First-principles data

Q: What does r²SCAN+rVV10 give for a substrate-free Hf0.5Zr0.5O2 film with a thickness of 5 cation layers, cut parallel to the (111) plane of the polar Pca21 crystal (polar axis c, Hf and Zr in alternate planes, with 2 × (OH⁻ added on the positive face and H⁺ added on the negative face) per 45 Å² cell) (remark: not checked against measurements; it may have no barrier to the lower form; sensitive to the arrangement of H; only metastable)?
A: The vacuum level offset ΔE_vac (positive polar face minus negative polar face) is 0.28 eV and the ionization potential change ΔI compared with the bare slab (bulk valence band top to vacuum level, both faces averaged) is -1.69 eV.

Q: What does r²SCAN+rVV10 give for a substrate-free ZrO2 film with a thickness of 8 cation layers, cut parallel to the (011) plane of the polar Pca21 crystal (polar axis c, at +1.5% biaxial strain, with 1 × (OH⁻ added on the positive face and H⁺ added on the negative face) per 39 Å² cell) (remark: not checked against measurements; sensitive to the arrangement of H)?
A: The vacuum level offset ΔE_vac (positive polar face minus negative polar face) is 1.38 eV.

Task: estimate the r²SCAN on r²SCAN+rVV10 geometries result for a free-standing (111) film of 5 cation layers cut from polar orthorhombic (Pca21) HfO2 (polar axis c, with 4 H2O taken up on each face per 45 Å² cell) (remark: not checked against measurements; some molecules are loosely bound and turn easily; sensitive to the arrangement of H).
Answer: vacuum level offset ΔE_vac (positive polar face minus negative polar face) -1.77 eV

Q: What does r²SCAN on r²SCAN+rVV10 geometries give for a freestanding ZnO thin film with (0001) orientation and 4 cation layers derived from the wurtzite structure (P63mc) (2×2 cell, with 2 × (F⁻ added on the positive face and H⁺ added on the negative face) per 36 Å² cell) (remark: not checked against measurements; sensitive to the arrangement of H)?
A: The vacuum level offset ΔE_vac (positive polar face minus negative polar face) is 1.87 eV.

Q: What does r²SCAN+rVV10 give for a free-standing (0001) film of 4 cation layers cut from wurtzite (P63mc) GaN (2×2 cell, with 3 × (F⁻ added on the positive face and H⁺ added on the negative face) per 35 Å² cell) (remark: not checked against measurements; sensitive to the arrangement of H)?
A: The vacuum level offset ΔE_vac (positive polar face minus negative polar face) is 3.20 eV.